Computed values

Si<sub>0.5</sub>Ge<sub>0.5</sub>(100)-(2×1) with its dimer atoms each bearing one H, etch step (*Ge)2(*SiH)GeH + HF(g) → (*Ge)(*SiH)GeHF + *GeH (HF breaking the Ge-Ge back bond), in-plane supercell area: 1.22 nm2; r2SCAN+rVV10 (remark: one random arrangement of the alloy); new germanium–fluorine bond length in the product 1.76 angstrom; new germanium–hydrogen bond length in the product 1.53 angstrom
Ge(110), with one H on each top Ge atom, etch step (*Ge)(*GeH)GeF2 + F2(g) → (*Ge)GeF3 + *GeHF (F2 breaking the Ge-Ge chain bond; once the site has reacted with 1 HF), 1.36 nm² cell; r2SCAN+rVV10; length of the new Ge-F bond in the product (shorter of two) 1.76 Å; length of the new Ge-F bond in the product (longer of two) 1.76 Å
β-Si<sub>3</sub>N<sub>4</sub>(0001) with a mixed termination of 6.0 NH<sub>2</sub> nm⁻² and 6.0 NH nm⁻², etch step (*N)2(*NH)Ge(NH2) + HF(g) → (*N)2(*NH)GeF + NH3(g) (HF replacing NH2; Ge in place of the reacting Si atom), lateral cell size: 1.50 nm²; r2SCAN+rVV10; interatomic distance between the newly bonded Ge and F atoms in the product 1.76 angstrom
Si(100)-(2×1):F with one F on each dimer atom, etch step (*Si)2(*SiF)GeF + HF(g) → (*Si)2GeF2 + *SiHF (HF breaking the Ge-Si dimer bond; Ge in place of the reacting Si atom), in-plane supercell area: 1.18 nm2; r2SCAN+rVV10; new germanium–fluorine bond length in the product 1.73 angstrom; new silicon–hydrogen bond length in the product 1.48 angstrom